With r2SCAN, we obtain for the chromium nickel boride CrNi₂B₄ (No. 71) a V_zz at the Cr nucleus of 0.62 ×10²¹ V/m², an EFG asymmetry parameter η at the Cr site of 0.27, a magnitude of C_Q(Cr) of 2.26 MHz, a highest NQR transition frequency for Cr of 1.15 MHz, a V_zz at the Ni nucleus of 4.16 ×10²¹ V/m² and an EFG asymmetry parameter η at the Ni site of 0.45.

With r²SCAN+U+rVV10, we obtain for CuSn(NH₃)₂(OH)₆ (No. 2) a V_zz at the N nucleus of -4.58 ×10²¹ V/m², an EFG asymmetry parameter η at the N site of 0.19, a magnitude of C_Q(N) of 2.26 MHz, a highest NQR transition frequency for N of 1.81 MHz, a V_zz at the Cu nucleus of -11.1 ×10²¹ V/m² and an EFG asymmetry parameter η at the Cu site of 0.28.

Calculations on Sr2Pt3AuIn4 (P-4m2) with r2SCAN yield a V_zz at the Sr nucleus of -0.67 ×10²¹ V/m², an EFG asymmetry parameter η at the Sr site of 0.32, a magnitude of C_Q(Sr) of 4.97 MHz and a highest NQR transition frequency for Sr of 0.821 MHz.

With r2SCAN, we obtain for HfV₄Mn₅ intermetallic (No. 123) a V_zz at the Hf nucleus of -13.8 ×10²¹ V/m², an EFG asymmetry parameter η at the Hf site of 0.00, a magnitude of C_Q(Hf) of 1124 MHz and a highest NQR transition frequency for Hf of 241 MHz.

With r2SCAN, we obtain for Mg3Au6In (P21/m) a V_zz at the In nucleus of -4.98 ×10²¹ V/m², an EFG asymmetry parameter η at the In site of 0.48, a magnitude of C_Q(In) of 92.9 MHz and a highest NQR transition frequency for In of 15.2 MHz.

Calculations on Ba₂MgGa₄Sn₃ intermetallic (No. 115) with r2SCAN yield a V_zz at the Ba nucleus of 2.03 ×10²¹ V/m², an EFG asymmetry parameter η at the Ba site of 0.32, a magnitude of C_Q(Ba) of 11.6 MHz, a highest NQR transition frequency for Ba of 5.90 MHz, a V_zz at the Mg nucleus of -0.76 ×10²¹ V/m² and an EFG asymmetry parameter η at the Mg site of 0.00.

With r²SCAN+U, we obtain for the cesium chromium oxide CsCr₃O₈ (No. 62) a V_zz at the Cs nucleus of -1.62 ×10²¹ V/m², an EFG asymmetry parameter η at the Cs site of 0.71, a magnitude of C_Q(Cs) of 0.134 MHz and a highest NQR transition frequency for Cs of 0.027 MHz.

With r2SCAN, we obtain for Hf₂MoO₄(PO₄)₂ (No. 60) a V_zz at the Hf nucleus of -12.3 ×10²¹ V/m², an EFG asymmetry parameter η at the Hf site of 0.26, a magnitude of C_Q(Hf) of 1001 MHz, a highest NQR transition frequency for Hf of 213 MHz, a V_zz at the Mo nucleus of 1.50 ×10²¹ V/m² and an EFG asymmetry parameter η at the Mo site of 0.45.